Crystal, Symmetry, Case, Functional, Remark, Result
InAl3P4, P-43m, "Ta(Al) defect, ordered alloy", DD-RSH-CAM, -, "r_min(Ta–P), charge state q = -1 2.46 angstrom; displacement of Ta from the lattice site in charge state -1 0.01 angstrom"
"one B atom on free-standing monolayer 1H-WS2 with two S vacancies, one in each face and as close as they can be", -, at the landing position, HSE06-D3(BJ) on r²SCAN+rVV10 geometries, -, total spin magnetic moment 1 μ_B; calculated zone-center energy gap in a periodic sheet of 79 atoms 0.75 eV
rhenium-doped 2H-MoTe2 (P63/mmc) at a doping level of 2.6×10²⁰ atoms/cm³ (2% Mo-site substitution), -, "bulk layered crystal, periodic neutral dopants, undoped r2SCAN+rVV10 lattice, site symmetry mm2, no SOC", TASK on r²SCAN+rVV10 geometries, "not checked against measurements; another form is close in energy, and other methods may prefer it", doping-induced valence band edge shift (aligned at the host cores) -0.011 eV; spectral weight P_Km(k) of the valence band edge state 99 %; Re share of the VB edge 2.3 %; VBM exchange splitting ΔE_ex (minority − majority) 0.016 eV; host-core-aligned shift of the conduction band minimum (CBM) with doping -0.007 eV; Bloch character retained by the conduction band edge 93 %
H_i in the interface region of Al2O3 on In-terminated InAs(001), -, "4.5 Å into the amorphous Al2O3 from interface 2, the lower cation-terminated (001) face of InAs against Al2O3, bonded to 1 O at charge +1, bonded to 2 Al at charge -1, Fermi level at the VBM of InAs, against H2 molecules", HSE06, one site in one model; includes a wider rearrangement of the stack; not converged with the cell's size; not checked against measurements, formation energy of the defect with charge q = +1 -1.46 eV